| crystal | space group | system | theory | remark | result | expt. |
|---|---|---|---|---|---|---|
| Hf2ZrN2 | R3m | under 10 GPa pressure | r²SCAN | - | spectral reflectance at 589 nm 50.12 %; real refractive index (589 nm) 2.782; imaginary part of the refractive index at 589 nm 2.829; real refractive index (193 nm) 2.474; imaginary part of the refractive index at 193 nm 1.579 | - |
| ordered Ir2Te1.25S1.75 | P1 | (001) biaxial strain, ε = +2.4% | r²SCAN | - | spectral reflectance at 589 nm 48.47 %; real refractive index (589 nm) 4.149; imaginary part of the refractive index at 589 nm 2.387; real refractive index (193 nm) 1.760; imaginary part of the refractive index at 193 nm 2.106 | - |
| HfGaB4 | Immm | - | GGA-PBEsol | - | spectral reflectance at 589 nm 54.52 %; real refractive index (589 nm) 3.149; imaginary part of the refractive index at 589 nm 3.238; real refractive index (193 nm) 1.685; imaginary part of the refractive index at 193 nm 2.174 | - |
| BF2 | Fm-3m | - | rev-vdW-DF2 | - | spectral reflectance at 589 nm 9.905 %; real refractive index (589 nm) 1.918; imaginary part of the refractive index at 589 nm 0.030; real refractive index (193 nm) 2.555; imaginary part of the refractive index at 193 nm 0.767 | - |
| CaAuBi | P63mc | (0001)-plane biaxial strain: +3%, cell clamped out of plane | r²SCAN | - | spectral reflectance at 589 nm 52.93 %; real refractive index (589 nm) 4.348; imaginary part of the refractive index at 589 nm 2.889; real refractive index (193 nm) 1.065; imaginary part of the refractive index at 193 nm 2.029 | - |
| C49 ZrSi2 | - | uniaxial [100] strain of +1.5% | r²SCAN | - | spectral reflectance at 589 nm 52.55 %; real refractive index (589 nm) 4.301; imaginary part of the refractive index at 589 nm 2.856; real refractive index (193 nm) 1.689; imaginary part of the refractive index at 193 nm 2.982 | unstrained ZrSi2 (Cmcm): refractive index 3.544 |
| GeCl3 | R-3 | at 4 GPa | PBEsol0 | doubtful: the result may owe much to the strain of another method's geometry | spectral reflectance at 589 nm 9.192 %; real refractive index (589 nm) 1.870; real refractive index (193 nm) 2.235; imaginary part of the refractive index at 193 nm 0.290 | - |
| As | Pm-3m | - | LDA | doubtful: the k-mesh, or the interpolation on it, may be too coarse | spectral reflectance at 589 nm 93.29 %; real refractive index (589 nm) 0.898; imaginary part of the refractive index at 589 nm 7.069; real refractive index (193 nm) 2.196; imaginary part of the refractive index at 193 nm 1.319 | As (R-3m): refractive index 3.54 (at 589 nm) |